Q: What does GGA-PBEsol give for monoclinic BaCuCrTeS$_{2}$ [P2$_{1}$/m, monoclinic]?
A: The energy of formation is -0.91 eV per atom.

Task: estimate the r²SCAN result for LaLuO3 [P63/mmc].
Answer: energy of formation -3.80 eV per atom

Q: What does SOGGA give for trigonal RhCo [P-3m1, trigonal] (remark: doubtful: it includes the strain energy of another functional's geometry)?
A: The energy of formation is 0.09 eV per atom.

Task: estimate the GGA-PBEsol result for monoclinic Cu$_{3}$Co$_{2}$Pt$_{4}$ [C2/m, monoclinic].
Answer: energy of formation -0.05 eV per atom

Task: estimate the SevenNet-0 (machine-learned potential) result for Sr2CN2ClBr [Cm].
Answer: energy of formation -1.59 eV per atom

Q: What does HSE06 give for trigonal Co$_{4}$PdNi [P3m1, trigonal] (remark: doubtful: it includes the strain energy of another functional's geometry)?
A: The energy of formation is -0.06 eV per atom.

Task: estimate the rVV10 result for an atomically thin sheet of monoclinic ordered MoS$_{0.5}$SeTe$_{0.5}$ [Cm, monoclinic] (1-layer-thick film).
Answer: energy of formation -0.48 eV per atom

Task: estimate the SOGGA result for trigonal Zr$_{5}$Te$_{6}$ [P-3m1, trigonal].
Answer: energy of formation -0.97 eV per atom

Q: What does GGA-PBEsol give for monoclinic Ag$_{2}$SbF$_{8}$ [C2/m, monoclinic]?
A: The energy of formation is -1.74 eV per atom.

Q: What does r²SCAN give for monoclinic CoNi$_{3}$Cu$_{10}$ [C2, monoclinic]?
A: The energy of formation is 0.06 eV per atom.

Q: What does GGA-PBEsol give for rhombohedral Ta$_{4}$CoIr$_{3}$Ge$_{4}$ [R3m, rhombohedral]?
A: The energy of formation is -0.26 eV per atom.

Task: estimate the revTPSS result for tetragonal YScVAsO$_{8}$ [I-4m2, tetragonal].
Answer: energy of formation -2.59 eV per atom

Task: estimate the GGA-PBEsol result for monoclinic Co$_{2}$Ni$_{2}$IrAl$_{5}$ [C2/m, monoclinic].
Answer: energy of formation -0.68 eV per atom

Q: What does HSE06 give for orthorhombic LaPdSn$_{2}$ [Cmcm, orthorhombic] (remark: doubtful: it includes the strain energy of another functional's geometry)?
A: The energy of formation is -0.94 eV per atom.

Q: What does GGA-PBEsol give for monoclinic ordered Ba$_{0.5}$Sr$_{0.5}$AlNbO$_{5}$ [C2, monoclinic]?
A: The energy of formation is -2.98 eV per atom.

Q: What does GGA-PBEsol give for tetragonal Sc$_{4}$AsSe$_{4}$ [I4/m, tetragonal]?
A: The energy of formation is -1.62 eV per atom.

Q: What does r2SCAN+rVV10 give for an atomically thin sheet of monoclinic ordered GaTe$_{0.5}$Se$_{0.5}$ [C2/m, monoclinic] (1-layer-thick film)?
A: The energy of formation is -0.48 eV per atom.

Q: What does MACE-MPA-0 (machine-learned potential) give for monoclinic Y$_{4}$SbBi$_{3}$ [P2/c, monoclinic]?
A: The energy of formation is -0.97 eV per atom.

Q: What does HSE06 give for cubic LaScAgGa [F-43m, cubic] (remark: doubtful: it includes the strain energy of another functional's geometry)?
A: The energy of formation is -0.44 eV per atom.

Q: What does r²SCAN give for orthorhombic HfZr$_{2}$Rh$_{3}$ [Immm, orthorhombic]?
A: The energy of formation is -0.92 eV per atom.

Q: What does r²SCAN give for hexagonal Au$_{5}$Ag [P-62m, hexagonal]?
A: The energy of formation is -0.04 eV per atom.

Q: What does HSE06 give for D019 WIr$_{3}$ [P6$_{3}$/mmc, hexagonal] (remark: doubtful: it includes the strain energy of another functional's geometry)?
A: The energy of formation is -0.41 eV per atom.

Q: What does rVV10 give for an atomically thin sheet of tetragonal Nb$_{3}$Se$_{2}$ [I4/mmm, tetragonal] (1-layer-thick film)?
A: The energy of formation is -0.49 eV per atom.

Task: estimate the r²SCAN result for monoclinic Li$_{3}$Al$_{2}$GaS$_{6}$ [Cm, monoclinic].
Answer: energy of formation -1.26 eV per atom